DFT results

At the GLLB-SC level, Cd3Zn3SeTe5 (P3m1) (under 1 GPa) shows a theoretical band gap of 0.82 eV.

According to DFT-PBEsol, Mg4RhNi (P4/mmm) has a bulk modulus of 66 GPa.

At the DFT (LDA) level, LaCaSi4 (I-4m2) shows a formation energy of -0.59 eV/atom.

At the DFT-PBEsol level, Sc4As3S (Cmmm) shows a density of states within about 0.2 eV of the Fermi level of 0.234 states/eV per atom, a shear modulus (Hill average) of 63.59 GPa, a Young's modulus (Hill average) of 156.3 GPa, a Poisson's ratio (Hill average) of 0.229, a longitudinal speed of sound in a polycrystal of 6.178 km/s and a transverse speed of sound in a polycrystal of 3.664 km/s.